{"compound": "HfNi2Si2", "space_group": "I4/mmm", "system": "Bi substituting for Si, 1 in 10", "method": "SevenNet-0 (machine-learned potential)", "ΔE_sub [eV]": 3.10}
{"compound": "ordered GaP0.2As0.8", "space_group": "Cm", "system": "antimony-for-arsenic substitution (SbAs) (site 3 of 4), sublattice concentration 1/12", "method": "DFT (PBE)", "remark": "doubtful: it includes the strain energy of another functional's geometry", "ΔE_sub [eV]": 0.55}
{"compound": "KPt2Se3", "space_group": "R-3m", "system": "gold-for-platinum substitution (AuPt) (6-fold site), sublattice concentration 1/8", "method": "PET-OMat-S (machine-learned potential)", "ΔE_sub [eV]": 1.41}
{"compound": "Cr2O3", "space_group": "R-3c", "system": "Sn substituting for Cr, 1 in 16", "method": "DFT (PBEsol)", "ΔE_sub [eV]": 3.18}